DFT results

According to r2SCAN+rVV10, one Mn atom on suspended single-layer 1H-MoTe2 with two vertically aligned Te vacancies, one per face (where it lands) (remark: this method missed its lab check) has an out-of-plane distance from the centre plane of the sheet of 1.95 angstrom.
At the r2SCAN+rVV10 level, one Zr atom on free-standing pristine monolayer h-BN (where it lands) (remark: this method missed its lab check) shows an out-of-plane distance from the centre plane of the sheet of 2.16 angstrom.
According to r2SCAN+rVV10, isolated Ag atom on free-standing monolayer 1H-MoS2 containing a tilt grain boundary of misorientation angle 21.8° made of 5- and 7-membered rings with Mo-Mo homoelemental bonds (at the transition state for passing through) has an out-of-plane distance from the centre plane of the sheet of 0.00 angstrom, a q_Bader(Ag) of 0.06 e, a local magnetic moment on the Ag atom from Hirshfeld partitioning of 0.03 Bohr magnetons, a net spin magnetization of 1 Bohr magnetons, a minimum Ag–Mo distance of 2.49 angstrom and a minimum Ag–S distance of 2.51 angstrom.
At the r2SCAN+rVV10 level, single Sb adatom on a free-standing pristine InSe monolayer (where it lands) (remark: this method missed its lab check) shows an out-of-plane distance from the centre plane of the sheet of 5.43 angstrom.
According to r2SCAN+rVV10, single hafnium adatom on suspended monolayer PtS2 (1T polytype) without defects (at the transition state for passing through) has an out-of-plane distance from the centre plane of the sheet of 0.00 angstrom, a q_Bader(Hf) of 2.16 e, a local magnetic moment on the Hf atom from Hirshfeld partitioning of 0.00 Bohr magnetons, a net spin magnetization of 0 Bohr magnetons, a minimum Hf–S distance of 2.45 angstrom and a minimum Hf–Pt distance of 2.55 angstrom.
According to r2SCAN+rVV10, a single Zn atom on freestanding monolayer h-BN with a single B vacancy whose 3 rim atoms are exchanged for O (at the transition state for passing through) has an out-of-plane distance from the centre plane of the sheet of 1.07 angstrom, a q_Bader(Zn) of 1.13 e, a local magnetic moment on the Zn atom from Hirshfeld partitioning of 0.20 Bohr magnetons, a net spin magnetization of 0 Bohr magnetons, a minimum Zn–O distance of 1.81 angstrom and an E_def(sheet) of 6.37 eV.
At the r2SCAN+rVV10 level, one antimony atom on a free-standing graphene sheet with a double-vacancy defect (where it lands) (remark: this method missed its lab check) shows an out-of-plane distance from the centre plane of the sheet of 1.12 angstrom.
According to r2SCAN+rVV10, free-standing defect-free H-phase WSe2 monolayer with one Ru adatom, at 2% biaxial tensile strain (at its deepest site) has an out-of-plane distance from the centre plane of the sheet of 1.29 angstrom, a q_Bader(Ru) of -0.06 e, a local magnetic moment on the Ru atom from Hirshfeld partitioning of 0.00 Bohr magnetons, a net spin magnetization of 0 Bohr magnetons, a minimum Ru–W distance of 2.19 angstrom and a minimum Ru–Se distance of 2.36 angstrom.
At the r2SCAN+rVV10 level, single Cu adatom on a free-standing pristine GaSe monolayer (at the transition state for passing through) shows an out-of-plane distance from the centre plane of the sheet of 2.40 angstrom, a q_Bader(Cu) of 0.19 e, a minimum Cu–Se distance of 2.36 angstrom, a minimum Cu–Ga distance of 2.51 angstrom and an E_def(sheet) of 0.48 eV.
According to r2SCAN+rVV10, one Ag atom on a defect-free, freestanding hexagonal SiO2 bilayer (where it lands) (remark: this method missed its lab check) has an out-of-plane distance from the centre plane of the sheet of 4.10 angstrom.
At the r2SCAN+rVV10 level, one Pd atom on free-standing graphene with a six-atom hole (one ring) whose 6 rim atoms each carry one H (where it lands) (remark: this method missed its lab check) shows an out-of-plane distance from the centre plane of the sheet of 2.06 angstrom.
According to r2SCAN+rVV10, individual Bi atom on a free-standing 1H-MoTe2 membrane with a single-atom Mo vacancy (where it lands) (remark: this method missed its lab check) has an out-of-plane distance from the centre plane of the sheet of 2.99 angstrom.